DFT-PBE gives monoclinic Li₂NiZrO₄ (C2/m) (-2.4% [010] uniaxial strain, lateral dimensions fixed) a hole mass (harmonic mean over directions) of 1.431 m_e, a largest spin moment on one atom of 1.510 μB, an energy relative to the unstrained cell of 5.887 meV/atom and a uniaxial stress, positive in tension of -7.442 GPa. GLLB-SC predicts that cubic K₂NaAlF₆ (Fm3̄m) (remark: doubtful) has a hole mass (harmonic mean over directions) of 5.578 m_e. DFT (LDA) predicts that monoclinic AsB₃O₆ (C2) ([001] axis strained uniaxially by +1%) has a hole mass (harmonic mean over directions) of 3.024 m_e, an energy relative to the unstrained cell of 0.367 meV/atom and a uniaxial stress, positive in tension of 1.754 GPa. DFT-PBE gives CaCdAsBr (Pmm2) (remark: doubtful) a hole mass (harmonic mean over directions) of 1.754 m_e.